First-principles data

N on O's site next to a vacancy of In in InGaZnO4 (P2/m) (an ordered alloy) was studied in PBE0 (remark: N_O–v_In(+2) may not be converged; the host may rearrange around N_O(+2); the host may rearrange around v_In(0)), where its binding energy (positive if they attract) (N_O(+2) + v_In(0) → N_O–v_In(+2)) equals 5.99 eV.

La_Y in rhombohedral Y6SeO12 (No. 148) was studied in r²SCAN with HSE06 band edges (remark: further charges may be stable), where its emission width at 300 K (hole capture at charge -4) equals 0.50 eV.

Within HSE06, a (100)-oriented surface of half-Heusler YPdSb (terminated by half a plane of Pd, with YSb beneath, from the bulk band edges) is found to have an ionization potential of 3.7 eV.

A neutral La vacancy in LaCu2In (Fm-3m) (La-rich) was studied in r²SCAN, where its unrelaxed formation energy equals 4.33 eV and its change of net moment equals 0.0 μB.

Within r²SCAN with HSE06 band edges, interstitial N in Hf2N2S (Immm) is found to have an emission width at 300 K (electron capture at charge 0) of 0.48 eV.

Within HSE06, a (11-20)-oriented surface of rhombohedral ordered Sn0.125Ge0.875Te (No. 160) (terminated by half a plane of Ge4Te4, with SnGe3Te4 beneath, from the bulk band edges) is found to have an electron affinity of 3.9 eV.

A (101)-oriented surface of tetragonal MnCo4Ga5 (No. 123) (CoGa-terminated, with CoGa and MnGa beneath) was studied in r²SCAN, where its work function equals 4.2 eV.

The (101) surface of Hf2NbSb (P4/mmm) (ending in half a plane of Nb over Hf) was studied in r²SCAN, where its tensile surface stress averaged over directions equals 0.9 N/m.

A (100)-oriented surface of tetragonal CuAlTeO6 (No. 102) (terminated by 3 O, with CuAlTe, pattern: 2 of 2 that end so beneath) was studied in r²SCAN, where its outer atoms move out from slab middle (O) equals 0.14 Å.

A (110)-oriented surface of monoclinic LuMoO4 (No. 15) (LuO-terminated, with O beneath) was studied in r²SCAN+U, where its tensile surface stress averaged over directions equals 1.2 N/m.

Within DD-RSH-CAM, Zr_Dy in rhombohedral RbDyS2 (No. 166) (remark: further charges may be stable; 4f levels left out) is found to have a transition level above valence band (+1/0) of 3.16 eV, a transition level below conduction band (+1/0) of 0.79 eV, a transition level above valence band (0/-1) of 3.86 eV and a transition level below conduction band (0/-1) of 0.09 eV.

The (0001) surface of Na3As (P63/mmc) (ending in Na over NaAs, from the bulk band edges) was studied in r²SCAN, where its ionization potential equals 2.8 eV.

Within r²SCAN+rVV10, a (110)-oriented surface of monoclinic KB5O7(OH)2·H2O (No. 14) (H-terminated, with BO beneath, from the bulk band edges) is found to have an electron affinity of 0.5 eV.

Within r²SCAN with HSE06 band edges, P_Si in chalcopyrite zinc silicon phosphide (No. 122) is found to have a transition level above valence band (+1/0) of 1.72 eV and a transition level below conduction band (+1/0) of 0.27 eV.

Within r²SCAN+rVV10 with HSE06 band edges, Zr_Lu in rhombohedral TlLuTe2 (No. 166) is found to have a zero phonon line (hole capture at charge -1) of 0.61 eV, a relaxation energy (hole capture at charge -1) of 0.14 eV, an emission peak if radiative (hole capture at charge -1) of 0.47 eV and an emission width at 300 K (hole capture at charge -1) of 0.20 eV.

The (101) surface of Nb4NiSi (P4/mcc) (ending in 2 Nb over NiSi) was studied in r²SCAN, where its work function equals 4.0 eV.

The (11-20) surface of SnBi3 (R-3m) (ending in half a plane of SnBi over 2 Bi) was studied in r²SCAN+rVV10, where its tensile surface stress averaged over directions equals 0.7 N/m.

rhombohedral Ti8CN4 (No. 166) was studied in r²SCAN, where its nearest neighbours (Ti–N) equals 2.07 Å and its nearest neighbours (Ti–C) equals 2.12 Å.

Within r²SCAN with HSE06 band edges, Pt on Ge's site in PtIn6Ge2O9 (Fm-3m) is found to have a zero phonon line (hole capture at charge -2) of 1.42 eV, a relaxation energy (hole capture at charge -2) of 0.28 eV, a mean phonon energy (hole capture at charge -2) of 48 meV, a lower bound on the Huang Rhys factor (hole capture at charge -2) of 5.8, a classical barrier to nonradiative capture (hole capture at charge -2) of 1.16 eV and an emission peak if radiative (hole capture at charge -2) of 1.14 eV.

A (10-1)-oriented surface of monoclinic K4Ti3S14 (No. 15) (S-terminated, with K beneath) was studied in r²SCAN, where its tensile surface stress averaged over directions equals 0.2 N/m.

Within r²SCAN with HSE06 band edges, N_O in orthorhombic Li2O (lithia) (No. 62) (growth conditions most conducive to defect formation) is found to have a formation energy with Fermi level at valence band top (charge +3) of -0.68 eV, a formation energy with Fermi level at valence band top (charge +2) of -0.77 eV, a formation energy with Fermi level at valence band top (charge +1) of 0.05 eV, a formation energy with Fermi level at valence band top (charge 0) of 1.42 eV and a formation energy with Fermi level at valence band top (charge -1) of 4.10 eV.

N_O in monoclinic BaZn2(PO4)2 (No. 14) (4e (0.23, 0.08, 0.8), under optimal growth conditions for forming this defect) was studied in r²SCAN with HSE06 band edges, where its formation energy with Fermi level at valence band top (charge +1) equals 1.35 eV, its formation energy with Fermi level at valence band top (charge 0) equals 2.47 eV and its formation energy with Fermi level at valence band top (charge -1) equals 5.36 eV.

A (11-20)-oriented surface of rhombohedral MoO3 (molybdenum(VI) oxide) (No. 161) (terminated by 2 O, with O beneath, from the bulk band edges) was studied in r²SCAN, where its electron affinity equals 6.2 eV. When MoO3 (Pnma) is measured, the electron affinity is 6.4 eV.

Within r²SCAN, the Ag_Zn-In_Zn associate in wurtzite zinc(II) oxide (No. 186) is found to have a transition level above valence band (+1/0) of 0.15 eV.